Q: What does DFT-PBEsol give for Cs2NbF4 (I4/mmm)?
A: The lattice parameter a is 4.302 Å, the unit-cell parameter c is 14.69 Å, the volumetric mass density is 5.312 g/cm3 and the average nearest-neighbour interatomic distance is 2.405 Å.

Q: What does DFT-r2SCAN give for PbRu₂O₆ (P-31m, No. 162)?
A: The lattice parameter a is 5.267 Å, the unit-cell parameter c is 4.988 Å, the volumetric mass density is 7.003 g/cm3 and the average nearest-neighbour interatomic distance is 1.995 Å.

Q: What does DFT-r2SCAN give for TiSiO4 (F-43m)?
A: The lattice parameter a is 7.897 Å, the volumetric mass density is 1.887 g/cm3, the average nearest-neighbour interatomic distance is 1.649 Å, the shortest Ti nearest-neighbour distance is 1.801 Å and the maximum first-shell bond length around titanium is 1.801 Å.

Q: What does DFT-r2SCAN give for InAl3Sb2As2 (Cm) (+1.6% biaxial strain in the (010) plane)?
A: The lattice parameter a is 14.41 Å, the lattice parameter b is 4.216 Å, the unit-cell parameter c is 7.483 Å, the volumetric mass density is 4.369 g/cm3, the average nearest-neighbour interatomic distance is 2.576 Å and the shortest Sb nearest-neighbour distance is 2.625 Å.